DFT (r2SCAN) run on Zr₆MnSn₂ intermetallic (#189), neutral zirconium vacancy (V_Zr) (14-fold site), calculated in a cell of 27 atoms (remark: doubtful: the result may have an error that comes from the set-up or the analysis) finished: average outward displacement of the defect's nearest neighbors = -0.205 Å
DFT (r2SCAN) run on In₂AlGaS₃Se, two-dimensional structure finished: calculated band-gap energy = 2.44 eV
DFT (r2SCAN) run on ScMnFe₂C (scandium manganese iron carbide) (#123) (remark: doubtful) finished: orbital contribution to the magnetic moment of the most magnetic element = 0.004 Bohr magnetons
DFT (PBEsol) run on Sr₂NiCu intermetallic (#194), (10-10) facet, 3.6 Å thick finished: density of states within about 0.2 eV of the Fermi energy = 0.591 states/eV per atom
PBEsol+DMFT run on VMnAl₂ intermetallic (#123), cobalt atom occupying a manganese lattice site (Co_Mn), substituted fraction x = 1/8 finished: largest persistent d-electron local moment in the paramagnet = 2.404 Bohr magnetons, largest instantaneous d-electron local moment = 2.836 Bohr magnetons
DFT (PBEsol) run on LiLaAg₂P₂ (lithium lanthanum silver phosphide), (10-10) surface slab, roughly 15 angstroms thick, using the ordered phase's crystallographic axes, outermost silver atoms replaced by gold finished: mean nearest-neighbour distance = 2.547 Å, thickness excluding van der Waals radii = 15.10 Å, nearest-neighbour separation between a substitutional atom and the host film = 2.322 Å
DFT (r2SCAN) run on Zr₃Fe₂Au intermetallic, (101) surface slab, ~9 Å thick, indexed on the ordered crystal's axes finished: calculated band-gap energy = 0.00 eV
MACE-MPA-0 (machine-learned potential) run on Co₄Ga intermetallic (#87) finished: C44 = 112.0 GPa, highest Γ-point phonon frequency of the simulation cell = 210.2 cm⁻¹, Poisson's ratio (Voigt–Reuss–Hill average) = 0.321, polycrystalline longitudinal elastic wave velocity v_l = 5.468 km s⁻¹, polycrystalline shear wave velocity = 2.810 km s⁻¹, Debye temperature (elastic) = 415.6 K
DFT (r2SCAN) run on K2H2VOF5 (C2/c) finished: calculated largest gap near E_F = 3.619 eV, calculated energy gap between occupied and unoccupied states = 1.103 eV
optB88-vdW run on 1T''-NbTe₂, sodium atom occupying a niobium lattice site (Na_Nb) (site 2 of 2), substituted fraction x = 1/9 finished: density of states within about 0.4 eV of the Fermi energy = 0.512 states/eV per atom
hybrid DFT (HSE06) run on CaRh₂O₆ (calcium rhodium oxide) (#162), neutral rhodium interstitial (Rhᵢ), calculated in a cell of 27 atoms finished: density of states within about 0.4 eV of the Fermi energy = 0.130 states/eV per atom, spin polarisation of the electronic states near the Fermi level = -99.89 %, cell spin magnetic moment = 9 Bohr magnetons, highest spin magnetic moment among all atomic sites = 0.901 Bohr magnetons
hybrid DFT (HSE06) run on LaY₃Bi₂AsTe (#12) finished: calculated band-gap energy = 0.00 eV
DFT (PBEsol) run on Hf₂TaGe₆ (hafnium tantalum germanide) (#21) (remark: without LO-TO splitting) finished: ω_max(Γ) = 239 cm⁻¹
rev-vdW-DF2 run on Mo₄S₄SeTe₃ (#8), neutral tellurium-on-molybdenum antisite defect (Te_Mo) (next to 4 S and 2 Te), relative to the pure elements, supercell of 24 atoms finished: defect formation enthalpy ΔH_f = 4.85 eV
DFT (PBEsol) run on TiAgAl₂ intermetallic (#99), (110) facet, 8.4 Å thick finished: E_vac − E_F = 4.14 eV
DFT (r2SCAN) run on ordered Hg₀.₂Zn₀.₈Te (100) (#119), 6.5 Å thick finished: calculated band-gap energy = 1.62 eV